Calculated properties

1. Cd4STeSe2 (space group Pc): r²SCAN+SOC (remark: doubtful: it includes the strain energy of another functional's geometry) formation enthalpy -0.71 eV/atom
2. strontium scandium oxide Sr3Sc2O7 (space group I4/mmm, No. 139): r2SCAN meta-GGA lowest zone-centre optic mode frequency (negative when imaginary) 59.03 cm^-1
3. SnCl3Br (space group Pmn2_1, No. 31): r²SCAN+D3(BJ) atomic volume 32.9 Å3/atom
4. SnC2N4 (space group Pn-3m, No. 224): PET-MAD-S 1.6+D3(BJ) (machine-learned potential) atomic volume 27.7 Å3/atom
5. RuAsTe (space group P2_1/c, No. 14): r²SCAN+D3(BJ)+SOC atomic volume 19.6 Å3/atom
6. gold tin arsenide AuSnAs (space group R3m, No. 160): DFT (PBEsol) C13 34.85 GPa, C33 232.2 GPa, C44 6.11 GPa, ν_VRH 0.339
7. Pb5SSe2Te2 (space group R3m, No. 160): MGGAC directionally averaged hole effective mass (harmonic mean) 0.171 mₑ
8. indium aluminum tungsten oxide InAlWO6 (space group P-31c, No. 163), (0001) in-plane biaxial strain of +1%: DFT (PBEsol) (remark: without LO-TO splitting) highest-frequency Γ mode without LO–TO splitting 798 cm^-1
9. magnesium cadmium zinc selenide MgCd2ZnSe4 (space group Cm, No. 8): r²SCAN+D3(BJ) atomic volume 26.2 Å3/atom
10. Sr2Mn2OTe2F2 (space group I4/mmm): HSE06 hybrid DFT theoretical electronic band gap 2.39 eV
11. B3N2As (space group I-4m2, No. 119): DFT (PBEsol) (remark: without LO-TO splitting) highest-frequency Γ mode without LO–TO splitting 991 cm^-1
12. Ba4SSe3 (space group Pmmm, No. 47): r²SCAN+D3(BJ)-ATM (remark: doubtful) electron band mass 0.42 mₑ
13. aluminum thiophosphate (AlPS4) (space group I-4, No. 82): RS-DDH theoretical electronic band gap 3.71 eV
14. intermetallic Mo3Ru (space group Immm, No. 71), lattice parameters set to Nb3Ru values: HSE06 hybrid DFT density of states within about 0.2 eV of the Fermi energy 0.734 states/eV per atom, mean magnitude of the group velocity on the Fermi surface 5.017 10⁵ m/s
15. beryllium cadmium zinc selenide Be3CdZn3Se7 (space group R3m, No. 160): DFT (PBEsol) bulk modulus B_0 67 GPa
16. copper titanium telluride Cu4TiTe4 (space group I-42m, No. 121): DFT (PBEsol) formation enthalpy -0.26 eV/atom